First-principles data

crystal & space group & functional & result \\
\hline
Al4CaZn3 & P4/mmm, tetragonal & r2SCAN & quadrupole coupling size (Al) 0.884 MHz; highest NQR line (Al) 0.253 MHz \\
MoHS & P21/m & r²SCAN+rVV10 & field gradient Vzz (Mo) -4.95 ×10²¹ V/m²; field gradient's asymmetry (Mo) 0.36; quadrupole coupling size (Mo) 2.63 MHz; highest NQR line (Mo) 0.772 MHz; field gradient Vzz (H) -0.40 ×10²¹ V/m²; field gradient's asymmetry (H) 0.83 \\
IrSi2V2 & P4/mbm, tetragonal & r2SCAN & states at the Fermi level per eV per atom of its element (V 3d) 0.72; states at the Fermi level per eV per atom of its element (Ir 5d) 0.18; states at the Fermi level per eV per atom of its element (Si 3p) 0.049 \\
Cr5MnSi2 & P-4m2, tetragonal & r2SCAN & unscreened plasma energy of free electrons 3.76 eV; lowest plasmon 21.65 eV; sunlight absorbed by an opaque piece 39 %; daylight through a 10 nm film 14 %; mean interband ε2 from 800 to 2500 nm 40 \\
Al8MgY3 & P3m1, trigonal & r2SCAN & unscreened plasma energy of free electrons 3.55 eV; least unscreened plasma energy over polarisations 3.26 eV; lowest plasmon 14.43 eV; plasmonic quality −ε1/ε2 at 633 nm 0.02; sunlight absorbed by an opaque piece 36 %; daylight through a 10 nm film 14 % \\
LiBi2Cl7 & P-1 & r²SCAN+rVV10 & electron mass (at 18° from [10−1]) 0.56 m_e; electron mass (at 16° from b) 1.1 m_e; electron mass (at 18° from [101]) 2.1 m_e \\
BSi3V5 & P63/mcm, hexagonal & r2SCAN & bulk modulus 218 GPa \\
C2Ca & C2/m, monoclinic & r²SCAN shifted to the HSE06 gap & refractive index at 589 nm (at 28° from a) 1.86; refractive index at 589 nm (at 28° from b) 1.86; refractive index at 589 nm (nearly perpendicular to the ab plane) 2.22 \\
HfInMg & P63/mmc, hexagonal & r2SCAN & elastic constant (C11) 159 GPa; elastic constant (C12) 54.1 GPa; elastic constant (C13) 42.1 GPa; elastic constant (C33) 186 GPa; elastic constant (C44) 68.4 GPa \\
Br6Li2MnSr & R3, rhombohedral & r²SCAN+U+rVV10 & calculated band gap 4.45 eV \\
C6H9GdO9 & P21, monoclinic & r²SCAN+rVV10 & elastic constant (C11) 39.9 GPa; elastic constant (C12) 23.0 GPa; elastic constant (C13) 11.6 GPa; elastic constant (C22) 36.1 GPa; elastic constant (C23) 16.7 GPa; elastic constant (C33) 41.7 GPa \\
CeCl6KPb & P-31c, trigonal & HSE06 & sizes of the largest moments within atomic spheres (Ce) 0.98 μB \\
Al2AuPdTi2 & P-6m2, hexagonal & r2SCAN & quadrupole coupling size (Pd) 91.0 MHz; highest NQR line (Pd) 27.3 MHz \\
AgS5Sr2U & Cmc21, orthorhombic & r²SCAN+rVV10 & formation energy -1.74 eV/atom \\
GaNi5Te2 & I4/mmm, tetragonal & r²SCAN+rVV10 & unscreened plasma energy of free electrons 3.13 eV; least unscreened plasma energy over polarisations 1.54 eV; lowest plasmon 17.90 eV; plasmonic quality −ε1/ε2 at 633 nm 0.19; sunlight absorbed by an opaque piece 40 %; daylight through a 10 nm film 22 % \\
AsSbSr & P21/m, monoclinic & r²SCAN+rVV10 & interband ε2 (0.5 eV) 40; interband ε2 (0.75 eV) 23; interband ε2 (1 eV) 21; interband ε2 (1.25 eV) 19; interband ε2 (1.5 eV) 25; interband ε2 (2 eV) 13 \\
Hf4N5Sc & I4/m, tetragonal & r2SCAN & resistivity times mean free path along worst axis 9.03 ×10⁻¹⁶ Ω m² \\
AgBi2IrO6 & R3, rhombohedral & r2SCAN & electrons per atom (filled shells, Ir 5d) 6.6; band centre from the Fermi level (filled shells, Ir 5d) -3.79 eV; electrons per atom (filled shells, O 2p) 4.9; band centre from the Fermi level (filled shells, O 2p) -4.34 eV \\
GeIr2Y2 & C2/c, monoclinic & r2SCAN & states at the Fermi level 0.66 per eV per atom \\
Li2Ni(CO3)2 & P21/c & r²SCAN+U & hole mass (along b) 2.7 m_e; hole mass (at 7° from c) 9.8 m_e; hole mass (at 7° from the normal to the bc plane) 30 m_e \\
NiPd6Ta & I4/mmm, tetragonal & r2SCAN & states at Fermi level with spin-orbit coupling 0.35 per eV per atom \\
AgPdTiZr & P4mm, tetragonal & r2SCAN & quadrupole coupling size (Ti) 9.46 MHz; highest NQR line (Ti) 2.03 MHz; field gradient Vzz (Pd) -8.30 ×10²¹ V/m²; field gradient's asymmetry (Pd) 0.00; quadrupole coupling size (Pd) 132 MHz; highest NQR line (Pd) 39.7 MHz \\
BaIr & P63/mmc, hexagonal & r²SCAN+rVV10 & resistivity times mean free path along worst axis 143 ×10⁻¹⁶ Ω m²; spin polarisation of current 17 % \\
Al6CoIr5 & Cmmm, orthorhombic & r2SCAN & log moment slope with log volume 1.84; hydrostatic bulk modulus 234 GPa \\